Formula; System; Functional; Remark; Shortest bond length Cu-H [Å]; Longest bond length Cu-H [Å]; Shortest bond length Cu-Cu [Å]; Longest bond length Cu-Cu [Å]
bare Cu(111) slab; "surface Cu atom (bonded to 2 H and 9 Cu; 0.1 Å above the adsorbate-free surface's top heavy atom) beside the adsorbed product of the step SiH2* → SiH* + H* (earlier: SiH4 dissociates at its bond to H, then the fragment gives H to the face), at a coverage of 1.14/nm²"; r2SCAN+rVV10; the product may have lower forms; 1.72; 1.73; 2.50; 2.59